| Formula | System | Theory | Remark | Result |
|---|---|---|---|---|
| the reaction N2H4* → 2 NH2* on Ru(10-15) precovered with 1.8 (Cp) per nm² | 1.69 nm² cell | rev-vdW-DF2 | this method missed its lab check on clean surfaces' barriers; any barrier to entering the layer is left out | E$_a$,app (from the gas-phase reactant) -1.51 eV |
| bond-breaking step MoCl$_4$* → MoCl$_3$* + Cl* on oxygen-precovered molybdenum (321), 10.8 O nm⁻² | lateral cell area: 1.11 nm² | RPBE//rev-vdW-DF2 | the layer rearranges into a higher form than its reference, and a lower one may exist | E$_a$,app (from the gas-phase reactant) -0.93 eV; ΔE$_{TS}$ relative to the clean surface (gas-phase reference for both) 2.80 eV |
| CH$_3$CH$_2$OH(ads) → CH$_2$CH$_2$OH(ads) + H(ads) on Ir(111) with 1.9 nm⁻² of preadsorbed hexafluoroacetylacetonate | 1.61 nm² cell, hfac: hexafluoroacetylacetonate | optB88-vdW//rev-vdW-DF2 | the same calculation in rev-vdW-DF2 missed its lab check on clean surfaces' barriers; any barrier to entering the layer is left out | E$_a$,app (from the gas-phase reactant) -0.41 eV |
| HCOOH* → HCO* + OH* step on acac-precovered Rh(111) (1.3 acac nm⁻²) | 1.57 nm² cell, acac: acetylacetonate | rev-vdW-DF2 | this method missed its lab check on clean surfaces' barriers; the barrier may be too high, as the path starts above the reactants' lowest state; any barrier to entering the layer is left out | E$_a$,app (from the gas-phase reactant) -0.24 eV |